Calculated properties

1. precursor complex in the gas-phase ligand metathesis of ZrHCl3 with AlH3 giving ZrH2Cl2 and AlH2Cl, spin multiplicity 1: ωB97X-D3(BJ) r_Al–Cl (bond formed during the reaction) 4.08 Å, Mayer bond order for the aluminum–chlorine bond established in the course of the reaction 0.00
2. a bilayer of SnSSe (Se-Sn-S from the bottom) on GaSe sliding from AbbA BcA to AbbA CaB stacking, sites lettered from the bottom, anions in capitals, strained to a common lattice: rev-vdW-DF2 (remark: not checked against measurements; sensitive to the choice of valence shells) interlayer binding energy (in AbbA BcA stacking) 16.54 meV/Å², energy barrier for interlayer sliding away from AbbA BcA stacking 16.46 meV per unit cell, sliding barrier per area (out of AbbA BcA stacking) 1.337 meV/Å², sliding barrier out of AbbA CaB stacking 13.21 meV per unit cell, peak interlayer shear stress (out of AbbA BcA stacking) 288 MPa
3. Zn diffusion along the Cu(111)/Ti(0001) coincidence interface, 4:3 coincidence cell, rotation angle 30°, Ti strained by -0.6% and -0.6%: DFT-PBEsol (remark: the same calculation in r2SCAN missed its lab check; an idealized interface) Ea along [-101], with any defect formation energy included 1.51 eV, Ea along [1-21], with any defect formation energy included 1.51 eV
4. the reaction HfCpNCl2* → HfCpCl2* + N* on Hf/N-terminated HfN(100): harmonic transition-state theory on RPBE//rev-vdW-DF2 (remark: the saddle has no imaginary mode on a rigid slab) base-10 logarithm of the forward reaction rate constant in s⁻¹ at 200 °C -9.1, base-10 logarithm of the forward reaction rate constant in s⁻¹ at 300 °C -5.4, base-10 logarithm of the forward reaction rate constant in s⁻¹ at 400 °C -2.7, log10 kb (s⁻¹ per site, unit coverages) at 300 °C 9.6
5. gaseous SiH4, name: silane: binary-encounter-Bethe (BEB) theory on G0W0 levels//ωB97X-D3(BJ) (remark: not checked against measurements) electron impact energy at maximum σ_ion 60 eV
6. a-GaZnO (Ga:Zn = 1:5), H atom (neighbours Zn at 1.69 Å (which has 3 O), Zn at 1.88 Å (4 O); nearest O at 2.58 and 2.71 Å) at an O vacancy with one H 2.8 Å away (charge -1; as H on metal; the missing O was bonded to 1 Ga and 2 Zn; the metals nearest to the vacant site are Zn at 1.5 Å, Ga at 1.6 Å, Zn at 1.9 Å, Zn at 3.2 Å and Zn at 3.5 Å): HSE06 on r2SCAN geometries (remark: such values missed their lab check, which had only other elements; a learned potential made the glass; metals trap two of the electrons, and in HSE06 such forms are almost never as stable as charge +1) nuclear quadrupole coupling constant C_Q of ²H 0.041 MHz, asymmetry parameter of the nuclear quadrupole interaction 0.76
7. MgAl2O4 spinel (Fd-3m), Bi on Al's site, with the pure elements as reservoirs: r2SCAN with HSE06 band edges (remark: not checked against measurements) defect formation energy with EF halfway between the VBM and CBM 8.38 eV, energetically most favorable charge state, Fermi level halfway between VBM and CBM 0.00 e
8. gaseous Ag(CO), name: carbonylsilver: binary-encounter-Bethe (BEB) theory on G0W0 levels//ωB97X-D3(BJ) (remark: not checked against measurements) total electron impact ionisation cross-section at 50 eV 8.60 Å², total electron impact ionisation cross-section at 70 eV 9.13 Å², total electron impact ionisation cross-section at 100 eV 9.08 Å², total electron impact ionisation cross-section at 200 eV 7.63 Å², total electron impact ionisation cross-section at 500 eV 4.76 Å², total electron impact ionisation cross-section at 1000 eV 2.96 Å²
9. aluminum (Fm-3m), Ir on Al's site at the 1/2⟨110⟩ 60° dislocation, 1/2⟨110⟩(111) slip system, dislocation line along ⟨110⟩, one defect every 8.5 Å along the dislocation: RPBE on PBEsol geometries (remark: the same calculation in r2SCAN missed its lab check) Eb to the dislocation, positive if attractive 0.31 eV
10. a shorted capacitor of wurtzite Al0.86B0.14N (0001) between Ti-ended TiN(111) electrodes, 8 cation planes thick, ordered alloy with zigzag chains of the rarer cation, rock-salt TiN strained to fit the film, single domain: LDA on r2SCAN+rVV10 geometries (remark: the same calculation in HSE06 missed its lab check; an interface reacted) n-type Schottky barrier with polarisation pointing away from the interface 1.64 eV, Φn (P pointing toward the interface) 2.02 eV, hole Schottky barrier height with polarization pointing away from the interface 2.90 eV, p-type Schottky barrier with polarisation pointing towards the interface 2.53 eV
11. bare bixbyite In2O3(111), etch step SOCl2(g) → Cl (on 2 In) + SOCl (on 1 In and 1 O), with the surface's In-O parted (SOCl2 breaking its S-Cl bond), 1.78 nm² cell: r2SCAN+rVV10 slab HOMO energy vs. vacuum before the reaction step -6.52 eV, vacuum-aligned LUMO level of the starting slab -5.13 eV, μ⊥(TS) − μ⊥(initial surface) per cell, positive toward the vacuum -0.39 e Å
12. a-InGaZnO (In:Ga:Zn = 10:1:1), In atom (neighbours O at 2.17, 2.20, 2.21, 2.29 and 2.31 Å; H at 1.81 Å; nearest metal In at 3.36 Å; 1.81 Å from the defect) at interstitial H (charge -1; as H on metal; nearest metals In at 1.8 Å, In at 2.6 Å, In at 2.9 Å, In at 3.0 Å and In at 3.1 Å): r2SCAN ΔSCF (remark: not checked against measurements; a learned potential made the glass; the structure isn't a minimum in HSE06; usually not the lowest form at this charge; without the cell's charged background, about 0.2 eV higher per unit of positive charge) In 3d XPS binding energy shift vs. the mean over In atoms in the defect-free film -0.38 eV
13. gallium arsenide, substitutional Au impurity at the Ga site (AuGa), charge 0, spin 1, about C3v symmetry, nucleus: Ga with 4 As at 2.43 to 2.45 Å, 4.12 Å from the atom with the most spin, mean of 3 alike: hybrid DFT (HSE06) (remark: the ground state is unsure; sensitive to the k-mesh) integrated spin magnetization in the atom's Voronoi volume 0.001 electrons, s-projected spin magnetization within the atom's PAW sphere -0.003 electrons, net p-electron spin within the atom's projector augmented-wave sphere -0.004 electrons, d-projected spin magnetization within the atom's PAW sphere 0.005 electrons
14. (10-10) surface of AlN with one NH2 group bonded to each outermost aluminum and one hydrogen atom to each outermost nitrogen, band of the Al-N stretch of NH2 bonded to Al (one mode per cell) at the reacting site after the step N-H* + Hf(NEtMe)4 → N-Hf(NEtMe)3* + HNEtMe, cell covering 0.9 square nanometres: r2SCAN+rVV10 (remark: noisy force constants; the product may have lower forms) Cartesian harmonic force constant k coupling the two atoms along their bond 15.8 eV/Å²
15. the reaction CHOH* → HCO* + H* on Al/Cu-terminated η2-CuAl(001) (axes b < c < a): harmonic transition-state theory on rev-vdW-DF2 (remark: this method missed its lab check on barriers) base-10 logarithm of the forward reaction rate constant in s⁻¹ at 200 °C 8.0, base-10 logarithm of the forward reaction rate constant in s⁻¹ at 300 °C 8.9, base-10 logarithm of the forward reaction rate constant in s⁻¹ at 400 °C 9.5, log10 kb (s⁻¹ per site, unit coverages) at 300 °C 2.6
16. a-InGaZnO (In:Ga:Zn = 2:3:1), Zn atom (bonded to 4 O; 3.02 Å from the defect) at interstitial H (charge -1; as a hydroxyl; nearest metals Ga at 2.3 Å, In at 2.8 Å, In at 2.8 Å, In at 2.9 Å and Ga at 2.9 Å): HSE06 on r2SCAN geometries (remark: such values missed their lab check; a learned potential made the glass; metals trap two of the electrons, and in HSE06 such forms are almost never as stable as charge +1; includes a lasting rearrangement of the glass; the sign means little, as η is near 1) QCC C_Q for Zn-67 7.1 MHz
17. W (Im-3m), randomly placed Re atoms on W sites, 25.0 per 100 lattice sites: DFT-PBEsol density of states at the Fermi level 0.69 states/(eV atom)
18. gas-phase dissociation Hf(OMe)4 → Hf(OMe)3 + OCH3: CCSD(T)//ωB97X-D3(BJ) (remark: not checked against measurements) BDE(0 K) 5.16 eV
19. hydrogen-terminated silicon (100)-(2×1) with one hydrogen atom at each end of every dimer, band of the antisymmetric Si-C stretch of CH3 bonded to Si (mixed with the rock of CH3 bonded to Si; one mode per cell) at the reacting site after the step Si-H* + SiMe3Cl → Si-SiMe3* + HCl, cell covering 1.2 square nanometres: r2SCAN+rVV10 (remark: the product may have lower forms) mean bond length ⟨r⟩ of the stretching bonds 1.875 Å, Cartesian harmonic force constant k coupling the two atoms along their bond 14.0 eV/Å², share of the assigned vibration in the band 54 %
20. amorphous In-Ga-Zn oxide (In:Ga:Zn = 1:4:1), O atom (bonded to 2 Ga and 1 Zn; 3.00 Å from the defect) at an O vacancy holding one H (charge +1; as H on metal; the missing O was bonded to 1 In, 2 Ga and 1 Zn; nearest metals Ga at 1.8 Å, Zn at 2.1 Å, Ga at 2.3 Å, In at 2.4 Å and Ga at 3.5 Å): HSE06 on r2SCAN geometries (remark: such values missed their lab check; a learned potential made the glass) C_Q (e²qQ/h) of ¹⁷O 3.65 MHz
21. conversion of adsorbed CH3CH2OH to adsorbed CH2CH2OH plus adsorbed hydrogen on Ru(0001) covered beforehand by 1.3 DMBD per nm², 1.59 nm² cell, dmbd: 2,3-dimethylbutadiene: optB88-vdW//rev-vdW-DF2 (remark: the same calculation in rev-vdW-DF2 missed its lab check on clean surfaces' barriers; any barrier to entering the layer is left out) transition-state level on the energy profile, with the gas-phase reactant as zero -0.04 eV
22. cubic yttrium oxide, substitutional Hf impurity at the Y site (HfY), yttrium site having 6 oxygen neighbours, mean distance 2.28 Å, excess of spin-up over spin-down worth 1 μB at charge 0 and 0 μB at charge -1, charge 0 relaxed to a metastable form: DFT (r2SCAN) (remark: such values missed their lab check) Franck–Condon relaxation energy in charge state 0 after a vertical transition from charge state -1 1.16 eV, Huang–Rhys factor in charge state 0, starting from the geometry of charge state -1 39, ħΩ (charge 0, 0/-1 configuration coordinate) 24 meV, ħΩ (charge -1, 0/-1 configuration coordinate) 19 meV
23. wet-etch step in which aqueous OH⁻ breaks the In-P bond of the InP cluster model In(OH)2(H2O)-PH2, no extra explicit waters, [etchant] = 1 mol/L, by hydrolysis: PBE0-D3(BJ)/SMD//B3LYP-D4 (remark: this method missed its lab check; the change with temperature is unreliable; the metal has fewer neighbors than in many solids, so may react far more easily than its film; the metal may hold too few waters; with so few waters the barrier may be far off; ωB97M-V's barriers on metals are below measured ones) log10(k_Eyring/s⁻¹) per bond at 80 °C with 1 mol/L etchant -2.6
24. the reaction CCHCHCHC* → CCHCHCC* + H* on Si-terminated Mo5Si3(110): harmonic transition-state theory on optB88-vdW//rev-vdW-DF2 (remark: the same calculation in rev-vdW-DF2 missed its lab check on barriers; the barrier may be too low, as DFT didn't follow the whole path; a much lower path may exist) base-10 logarithm of the forward reaction rate constant in s⁻¹ at 200 °C -0.4, base-10 logarithm of the forward reaction rate constant in s⁻¹ at 300 °C 2.2, base-10 logarithm of the forward reaction rate constant in s⁻¹ at 400 °C 4.0, log10 kb (s⁻¹ per site, unit coverages) at 300 °C 3.9
25. ligand swap between (cod)Ru(CH2CHCH2)2 and AlCl3 in the gas phase, forming (cod)Ru(CH2CHCH2)Cl + Al(CH2CHCH2)Cl2, cod: 1,5-cyclooctadiene: r2SCAN-D4//ωB97X-D3(BJ) (remark: not checked against measurements) enthalpy change at 298 K from the separated reactants to the singlet activated complex of step 1 of 2 5.6 kJ/mol
26. fluorinated α-Al2O3(0001), with 10.2 F per nm², reaction Al* + 3 F* + CH3CN(g) → Al vacancy + AlF3(CH3CN)(g) at a top Al atom (originally bonded to 3 F and 3 O), in a rebuilt form of the surface, 1.37 nm² cell: RPBE//r2SCAN+rVV10 (remark: not checked against measurements; the surface has many rebuilt forms, and lower ones may exist) ΔE_rxn per atom removed (overall reaction) 1.64 eV
27. amorphous InGaZnO4 generated with a cooling rate of 270 K/ps, 13 non-hydroxyl O atoms (those within 4 Å of the defect) at interstitial H (charge +1; as a hydroxyl; nearest metals Ga at 2.4 Å, Zn at 2.5 Å, Ga at 3.2 Å, Ga at 3.3 Å and In at 3.4 Å): DFT (r2SCAN) (remark: not checked against measurements; a learned potential made the glass; without the cell's charged background, about 0.2 eV higher per unit of positive charge) mean initial-state ΔEB(O 1s) relative to the same atoms with no defect 0.09 eV
28. gaseous AlH, name: aluminium monohydride: binary-encounter-Bethe (BEB) theory on Hartree-Fock orbitals with an ωB97M-V threshold (remark: this method missed its lab check) total electron-impact ionization cross section at the peak 4.96 Å²
29. WBr* → W* + Br* on Si-terminated tetragonal WSi2(112) with 14.5 Si/nm² precoverage, 1.24 nm² of surface per periodic cell: harmonic transition-state theory on r2SCAN+rVV10//rev-vdW-DF2 (remark: the same calculation in rev-vdW-DF2 missed its lab check on clean surfaces' barriers; the surface itself rearranges; the layer rearranges into a lower form than its reference; the barrier may be too high, as the path starts above the reactants' lowest state; the search may have missed a lower arrangement of the layer) base-10 logarithm of the forward reaction rate constant in s⁻¹ at 200 °C 5.1, base-10 logarithm of the forward reaction rate constant in s⁻¹ at 300 °C 6.3, base-10 logarithm of the forward reaction rate constant in s⁻¹ at 400 °C 7.2
30. vacuum-separated Hf0.5Zr0.5O2 (111) slab containing 5 cation planes and constructed from the nonpolar orthorhombic structure (space group Pbcn), 2 NH-for-O substitution(s) per 48 Å² surface cell on each side, layer-by-layer Hf/Zr ordering, indices of the 4.9 × 5.7 × 5.2 Å bulk cell: r2SCAN+rVV10 (remark: not checked against measurements; it may have no barrier to the lower form; sensitive to the arrangement of H; only metastable) ⟨dM–N⟩ for μ_3-N at the higher-E_vac surface 2.08 Å, ⟨q_Bader⟩ of N bound to 3 cations at the higher-E_vac surface -1.71 e, mean d(cation–NH2) for NH2 bonded to 2 cations on the face with higher E_vac 2.27 Å, average Bader charge q(NH2) at sites with 2 nearest-neighbour cations on the face of higher vacuum level -0.63 e, ⟨dM–O⟩ for μ_2-O at the higher-E_vac surface 2.00 Å, ⟨q_Bader⟩ of O bound to 2 cations at the higher-E_vac surface -1.29 e
31. tantalum disilicide (P6222), dissolved Cd, element-rich limits at μi = μi(pure element) or where a vacancy formation energy reaches zero, other compounds neglected: RPBE on r2SCAN geometries (remark: the same calculation in r2SCAN missed its lab check) Q (V_Si mechanism, equilibrium, Ta-rich, from the most stable site) 1.94 eV, equilibrium activation energy for diffusion by the Si vacancy mechanism, relative to its most stable site (Si-rich limit) 2.61 eV
32. shorted metal-ferroelectric-metal structure of Pca2_1 HfO2(001) with Mo(110) as top and bottom electrodes, 8 cation planes thick, bcc Mo strained to fit the film, abrupt single-domain model, polarization counted from cubic fluorite, with 1/2 O added for each outermost cation at its top interface: LDA on r2SCAN+rVV10 geometries (remark: not checked against measurements) polarisation-induced change in mean electron barrier Δφn (both interfaces, up state minus down state) -0.28 eV, ΔE (Pup state minus P_down state) -0.02 J/m^2